First-principles data

tetragonal iron hemiboride
functional: r2SCAN+rVV10
heat of formation: -0.3 eV per atom
experimental value: formation enthalpy -71.13 kJ/mol (298 K)